DFT results

## cubic Sc2O3, vacancy-H pair (V_O–H_i), charge -1, atom: Sc with 1 H at 1.99 Å and 5 O at 2.08 to 2.26 Å, 2.0 Å from the defect
r2SCAN ΔSCF results
remark: such values missed their lab check, which had only other elements
core-level Sc 2p binding-energy shift (relative to the same site in the perfect crystal): -1.64 eV
core-level Sc 2p binding-energy shift (relative to the mean over Sc's sites in the perfect crystal): -1.66 eV
initial-state part of the Sc 2p shift (relative to the same site in the perfect crystal): -0.55 eV
final-state (screening) part of the Sc 2p shift (relative to the same site in the perfect crystal): -1.09 eV